DFT results

Zr4SbN2S (P-6m2) by DFT (r2SCAN) -> C11 259 GPa, C12 99.6 GPa, C13 117 GPa, C33 298 GPa, C44 117 GPa